We ran r²SCAN on an O atom (bonded to 2 In and 2 Ga; to 2 In and 1 Ga without the defect; 3.41 Å from the defect) at an O vacancy (charge 0; the missing O was bonded to 1 In, 1 Ga and 1 Zn; nearest metals Ga at 1.5 Å, In at 1.7 Å, Zn at 2.3 Å, In at 3.2 Å and Zn at 3.4 Å) in amorphous oxide with a metal composition of In:Ga:Zn = 4:2:3 (remark: such values missed their lab check; a learned potential made the glass) and found that its C_Q(¹⁷O) is 2.32 MHz and its EFG tensor asymmetry is 0.61.